CaSnSiO5 [C2/c] by r2SCAN → depth of the self-trapped electron's level 1.60 eV, electron self-trapping energy 0.08 eV
Ti(NO3)4 [P21/c] by r2SCAN+rVV10 → depth of the self-trapped electron's level 0.66 eV, electron self-trapping energy 0.31 eV, depth of the level of an electron self-trapped on Ti 0.66 eV